Simulation summary

monoclinic Si2GeO6 (C2), -3% biaxial strain in the (001) plane, other dimensions held | vdW-DF2 | energy relative to the unstrained cell 9.075 meV/atom | mean in-plane stress, positive in tension -3.931 GPa
cubic SnS2 (tin disulfide) (Fd-3m), -1.6% uniaxial strain along [111] | PET-OMat-S+D3(BJ) (machine-learned potential) | energy relative to the unstrained cell 1.618 meV/atom | uniaxial stress, positive in tension -1.402 GPa